Simulation summary

Al0.65Ti0.19Hf0.16Ox glass / r²SCAN+rVV10 (remark: a learned potential made the glass; this method failed its lab check; its conductivities tend to be low) / thermal conductivity (Allen-Feldman, 600 K) 1.43 W/m-K
Si-Al-O-N glass (cation ratio Si:Al = 87:13, N/(N+O) = 0.61) / r²SCAN+rVV10 (remark: a learned potential made the glass) / average BEC of Al 2.79 e / average BEC of N -2.29 e / average BEC of O -1.93 e / average BEC of Si 3.26 e
Zr0.5Bi0.39Nb0.11Ox glass / r²SCAN+rVV10 (remark: a learned potential made the glass) / minimum thermal conductivity κ_min at room temperature from the Cahill model 0.76 W/m-K / Cahill-Pohl minimum thermal conductivity at high temperature 0.81 W/m-K / longitudinal sound velocity v_l 4.21 km/s / shear sound velocity 2.22 km/s
Ti0.44La0.22Si0.2Hf0.14Ox glass / r²SCAN+rVV10 (remark: a learned potential made the glass; this method failed its lab check; its conductivities tend to be low) / thermal conductivity (Allen-Feldman, 300 K) 0.768 W/m-K / thermal diffusivity α at room temperature 0.334 mm²/s
La0.52Al0.36Si0.12Ox glass / r2SCAN (remark: a learned potential made the glass) / calculated bandgap with tail states 4.194 eV
Si0.54Na0.3Zr0.16Ox glass / r²SCAN+rVV10 (remark: a learned potential made the glass; this method failed its lab check; its conductivities tend to be low) / thermal conductivity (Allen-Feldman, 100 K) 0.394 W/m-K / thermal conductivity (Allen-Feldman, 150 K) 0.519 W/m-K / thermal conductivity (Allen-Feldman, 200 K) 0.600 W/m-K / thermal conductivity (Allen-Feldman, 250 K) 0.656 W/m-K / thermal conductivity (Allen-Feldman, 400 K) 0.755 W/m-K / thermal conductivity (Allen-Feldman, 500 K) 0.792 W/m-K
amorphous Sb58Ga6Te30S6 / r²SCAN with HSE06's shift (remark: a learned potential made the glass) / refractive index n at λ = 1550 nm 5.380
LaTaHfOx glass (La:Ta:Hf = 85:9:6) / r²SCAN+rVV10 (remark: a learned potential made the glass; this method failed its lab check; its conductivities tend to be low) / thermal conductivity (Allen-Feldman, 300 K) 0.703 W/m-K / thermal diffusivity α at room temperature 0.334 mm²/s
amorphous InGaZnO4, interstitial Ru, mean over sites / HSE06 (remark: this method missed its lab check; a learned potential made the glass; only 3 of 6 sites gave a value) / E_vert(0→+1) referenced to the valence band maximum 2.22 eV / E_C − E_t, vertical transition 0 → +1 0.53 eV
Si0.853C0.147:H glass (25 at.% H, density 2.160 g/cm³) / r²SCAN+rVV10 (remark: a learned potential made the glass; the alloy has partly unmixed) / harmonic c_V at 100 K 0.308 kJ/(kg K) / harmonic c_V at 150 K 0.485 kJ/(kg K) / harmonic c_V at 200 K 0.626 kJ/(kg K) / harmonic c_V at 250 K 0.733 kJ/(kg K) / harmonic c_V at room temperature 0.813 kJ/(kg K) / harmonic c_V at 400 K 0.924 kJ/(kg K)
amorphous ZnSnO3, F on O's site, mean over sites / HSE06 (remark: this method failed its lab check; a learned potential made the glass; only 1 of 6 sites gave a value) / (+1/-1) CTL above the VBM 3.08 eV / (+1/-1) CTL below the CBM -0.64 eV
indium zinc oxide glass (In0.75Zn0.25O1.375) / r²SCAN+rVV10 (remark: a learned potential made the glass) / minimum thermal conductivity κ_min at room temperature from the Cahill model 0.88 W/m-K / Cahill-Pohl minimum thermal conductivity at high temperature 0.98 W/m-K / longitudinal sound velocity v_l 4.94 km/s / shear sound velocity 2.45 km/s
titanium zirconium oxide glass (Zr/(Ti+Zr) = 0.4) / r²SCAN+rVV10 (remark: a learned potential made the glass) / electronic dielectric constant ε_el 5.25 / static dielectric constant (electronic + ionic) 27.5
Zr0.47Al0.31Hf0.11Y0.11Ox glass / r²SCAN+rVV10 (remark: a learned potential made the glass) / harmonic c_V at 500 K 0.560 kJ/(kg K) / harmonic c_V at 600 K 0.582 kJ/(kg K)
Si0.5Al0.4Ge0.1Ox glass / r²SCAN+rVV10 (remark: a learned potential made the glass; this method failed its lab check; its conductivities tend to be low) / thermal conductivity (Allen-Feldman, 300 K) 0.939 W/m-K / thermal diffusivity α at room temperature 0.479 mm²/s
C:H glass (22 at.% H, density 2.661 g/cm³) / r²SCAN+rVV10 (remark: a learned potential made the glass; the glass is under strong stress) / harmonic c_V at 100 K 0.0802 kJ/(kg K) / harmonic c_V at 150 K 0.205 kJ/(kg K) / harmonic c_V at 200 K 0.365 kJ/(kg K) / harmonic c_V at 250 K 0.544 kJ/(kg K) / harmonic c_V at room temperature 0.727 kJ/(kg K) / harmonic c_V at 400 K 1.07 kJ/(kg K)
Si-B-O-N glass (cation ratio Si:B = 92:8, N/(N+O) = 0.92) / r²SCAN+rVV10 (remark: a learned potential made the glass) / minimum thermal conductivity κ_min at room temperature from the Cahill model 1.6 W/m-K / Cahill-Pohl minimum thermal conductivity at high temperature 2.4 W/m-K / longitudinal sound velocity v_l 9.95 km/s / shear sound velocity 5.76 km/s
Si0.34Y0.28Ta0.27Al0.11Ox glass / HSE06 (remark: a learned potential made the glass) / calculated bandgap with tail states 5.259 eV
amorphous Hf2Si2O5N2, Ru on Hf's site / HSE06 (remark: this method missed its lab check in oxides; a learned potential made the glass; only 3 of 6 sites gave a value) / σ[ε_vert(0→+1) − E_VBM] over sites 0.16 eV
Si-Al-Zr-O-N glass (cation ratio Si:Al:Zr = 56:35:9, N/(N+O) = 0.34) / r²SCAN+rVV10 (remark: a learned potential made the glass; this method failed its lab check; its conductivities tend to be low) / thermal conductivity (Allen-Feldman, 100 K) 0.447 W/m-K / thermal conductivity (Allen-Feldman, 150 K) 0.681 W/m-K / thermal conductivity (Allen-Feldman, 200 K) 0.856 W/m-K / thermal conductivity (Allen-Feldman, 250 K) 0.985 W/m-K / thermal conductivity (Allen-Feldman, 400 K) 1.21 W/m-K / thermal conductivity (Allen-Feldman, 500 K) 1.29 W/m-K
amorphous In81Ge19 oxide / r²SCAN+rVV10 (remark: a learned potential made the glass) / minimum thermal conductivity κ_min at room temperature from the Cahill model 0.89 W/m-K / Cahill-Pohl minimum thermal conductivity at high temperature 0.98 W/m-K / longitudinal sound velocity v_l 4.88 km/s / shear sound velocity 2.43 km/s
Hf0.68Ta0.32Ox glass / r²SCAN with HSE06's shift (remark: a learned potential made the glass) / calculated Tauc gap energy E_T 4.878 eV / refractive index n at λ = 633 nm 2.117
Ge–Si–Se glass (36 at.% Ge, 8 at.% Si and 56 at.% Se) / a learned potential / density (d) 4.290 g/cc / number density 35.580 atoms/nm³ / average coordination 2.885
Ge–Sb–Te glass (13 at.% Ge, 54 at.% Sb and 33 at.% Te) / r²SCAN with HSE06's shift (remark: a learned potential made the glass; this method failed a lab check: Tauc gap, between like materials) / calculated Tauc gap energy E_T 0.375 eV